Calculated properties

We ran harmonic transition-state theory on rev-vdW-DF2 on the reaction Ni(tmeda)Cl2* → Ni(CH3N(CH2)CH2CH2N(CH3)CH3)Cl2* + H* on Al/Ni-terminated NiAl(110) precovered with 11.0 H per nm² (1.64 nm² cell, tmeda: tetramethylethylenediamine) (remark: this method missed its lab check on clean surfaces' barriers; may be too fast, as any rise to the separated fragments isn't counted) and found that its log10 of the forward rate constant in s⁻¹ (200 °C) is -3.7, its log10 of the forward rate constant in s⁻¹ (300 °C) is -0.9 and its log10 of the forward rate constant in s⁻¹ (400 °C) is 1.0.
When the reaction Sc(Me-amd)3* → Sc(Me-amd)2* + Me-amd* on Al/Sc-terminated Al3Sc(111) precovered with 6.9 CH3 per nm² (2.03 nm² cell, Me-amd: N,N'-dimethylacetamidinate) is calculated with harmonic transition-state theory on r2SCAN+rVV10//rev-vdW-DF2 (remark: the same calculation in rev-vdW-DF2 missed its lab check on clean surfaces' barriers; the layer rearranges into a higher form than its reference, and a lower one may exist; no saddle, and the path may rise further; may be too fast, as any rise to the separated fragments isn't counted), the log10 of the forward rate constant in s⁻¹ (200 °C) is -5.3, the log10 of the forward rate constant in s⁻¹ (300 °C) is -3.0, the log10 of the forward rate constant in s⁻¹ (400 °C) is -1.4 and the log10 of the reaction probability per collision from the gas (300 °C, if the layer doesn't block it) is -15.1.
When the reaction Ru(acac)3* → Ru(CH$_3$C(O)CHC(CH$_2$)O)(acac)2* + H* on Ru(10$\bar{1}$5) precovered with 10.6 B per nm² (1.69 nm² cell, acac: acetylacetonate) is calculated with harmonic transition-state theory on optB88-vdW//rev-vdW-DF2 (remark: the same calculation in rev-vdW-DF2 missed its lab check on clean surfaces' barriers; the surface itself rearranges; the program warned about an electronic state; the search may have missed a lower arrangement of the layer; may be too fast, as any rise to the separated fragments isn't counted), the log10 of the forward rate constant in s⁻¹ (200 °C) is 9.0, the log10 of the forward rate constant in s⁻¹ (300 °C) is 9.7 and the log10 of the forward rate constant in s⁻¹ (400 °C) is 10.2.
When IrF$_6$* → IrF$_5$* + F* on Al/Ir-terminated IrAl(110) with 3.9 preadsorbed C$_2$H$_5$ per nm² (supercell area of 1.02 nm²) is calculated with harmonic transition-state theory on RPBE//rev-vdW-DF2 (remark: may be too fast, as any rise to the separated fragments isn't counted), the log10 of the forward rate constant in s⁻¹ (200 °C) is 12.4, the log10 of the forward rate constant in s⁻¹ (300 °C) is 12.4, the log10 of the forward rate constant in s⁻¹ (400 °C) is 12.5 and the log10 of the reaction probability per collision from the gas (300 °C, if the layer doesn't block it) is 0.0.
We ran harmonic transition-state theory on optB88-vdW//rev-vdW-DF2 on the reaction cyclo[C(CH2CH3)CH2CH2CH2CH2]* → cyclo[C(CH2CH3)CH2CH2CH2CH]* + H* on Rh(100) (remark: the same calculation in rev-vdW-DF2 missed its lab check on barriers) and found that its log10 of the forward rate constant in s⁻¹ (200 °C) is 12.3, its log10 of the forward rate constant in s⁻¹ (300 °C) is 12.4, its log10 of the forward rate constant in s⁻¹ (400 °C) is 12.5 and its log10 of the backward rate constant in s⁻¹ (300 °C, per site at unit coverages) is 7.0.
We ran harmonic transition-state theory on optB88-vdW//rev-vdW-DF2 on H loss from SiH$_3$CH$_3$* to give SiH$_2$CH$_3$* and H* on the Si-terminated (112) facet of tetragonal-phase MoSi$_2$ already carrying 12.1 O adatoms per nm² (supercell area of 1.24 nm²) (remark: the same calculation in rev-vdW-DF2 missed its lab check on clean surfaces' barriers; the surface itself rearranges; the layer has a lower arrangement that the search missed; may include a further rebuilding of the surface) and found that its log10 of the forward rate constant in s⁻¹ (200 °C) is -1.5, its log10 of the forward rate constant in s⁻¹ (300 °C) is 1.0, its log10 of the forward rate constant in s⁻¹ (400 °C) is 2.7 and its log10 of the backward rate constant in s⁻¹ (300 °C, per site at unit coverages) is 2.5.
When the reaction Ni(acac)2* → Ni(CH3C(O)CHC(CH2)O)(acac)* + H* on Al-terminated Ni2Al3(10-11) (acac: acetylacetonate) is calculated with harmonic transition-state theory on rev-vdW-DF2 (remark: this method missed its lab check on barriers), the log10 of the forward rate constant in s⁻¹ (200 °C) is 4.7, the log10 of the forward rate constant in s⁻¹ (300 °C) is 6.0, the log10 of the forward rate constant in s⁻¹ (400 °C) is 7.0, the log10 of the backward rate constant in s⁻¹ (300 °C, per site at unit coverages) is 4.6 and the log10 of the reaction probability per collision from the gas (300 °C) is 0.0.
When CH$_2$CCHC(ads) → CHCCHC(ads) + H(ads) on RuAl(110) with mixed Al/Ru termination is calculated with harmonic transition-state theory on rev-vdW-DF2 (remark: this method missed its lab check on barriers), the log10 of the forward rate constant in s⁻¹ (200 °C) is 10.0, the log10 of the forward rate constant in s⁻¹ (300 °C) is 10.5, the log10 of the forward rate constant in s⁻¹ (400 °C) is 10.9 and the log10 of the backward rate constant in s⁻¹ (300 °C, per site at unit coverages) is 6.5.
When the reaction Ir(Me-amd)(CO)2* + O* → Ir(CH3NC(CH3)NCH2)(CO)2* + OH* on Ir(111) precovered with 7.4 O per nm² (1.61 nm² cell, Me-amd: N,N'-dimethylacetamidinate) is calculated with harmonic transition-state theory on optB88-vdW//rev-vdW-DF2 (remark: the same calculation in rev-vdW-DF2 missed its lab check on clean surfaces' barriers; may be too fast, as any rise to the separated fragments isn't counted), the log10 of the forward rate constant in s⁻¹ (200 °C, per site at unit coverages) is 6.2, the log10 of the forward rate constant in s⁻¹ (300 °C, per site at unit coverages) is 7.7 and the log10 of the forward rate constant in s⁻¹ (400 °C, per site at unit coverages) is 8.8.
When the elementary step cyclo[C(CH$_2$)CCHCHCH]* → cyclo[C(CH)CCHCHCH]* + H* on ZrSi$_2$(021) with Si termination (lattice setting c < a < b) is calculated with harmonic transition-state theory on optB88-vdW//rev-vdW-DF2 (remark: the same calculation in rev-vdW-DF2 missed its lab check on barriers; the barrier may be far too high, as the path may not begin at the reactant's lowest pose), the log10 of the forward rate constant in s⁻¹ (200 °C) is 4.8, the log10 of the forward rate constant in s⁻¹ (300 °C) is 6.4, the log10 of the forward rate constant in s⁻¹ (400 °C) is 7.6 and the log10 of the backward rate constant in s⁻¹ (300 °C, per site at unit coverages) is 2.2.
When HI* → H* + I* on Si-terminated CoSi$_2$(111) is calculated with harmonic transition-state theory on rev-vdW-DF2 (remark: this method missed its lab check on barriers; probably too high; no saddle, as the path falls straight to the products), the log10 of the forward rate constant in s⁻¹ (200 °C) is 13.0, the log10 of the forward rate constant in s⁻¹ (300 °C) is 13.1, the log10 of the forward rate constant in s⁻¹ (400 °C) is 13.1, the log10 of the backward rate constant in s⁻¹ (300 °C, per site at unit coverages) is 1.3 and the log10 of the reaction probability per collision from the gas (300 °C) is -0.1.
When *MoO$_2$I$_2$ → *MoO$_2$I + *I on CH$_3$*-precovered Mo(110), 7.1 CH$_3$* nm⁻² (supercell area of 1.12 nm²) is calculated with harmonic transition-state theory on RPBE//rev-vdW-DF2 (remark: the barrier may be too high, as the path starts above the reactants' lowest state; the saddle has no imaginary mode on a rigid slab; DFT didn't follow the whole path; may be too fast, as any rise to the separated fragments isn't counted), the log10 of the forward rate constant in s⁻¹ (200 °C) is 2.8, the log10 of the forward rate constant in s⁻¹ (300 °C) is 4.4, the log10 of the forward rate constant in s⁻¹ (400 °C) is 5.5 and the log10 of the reaction probability per collision from the gas (300 °C, if the layer doesn't block it) is -10.8.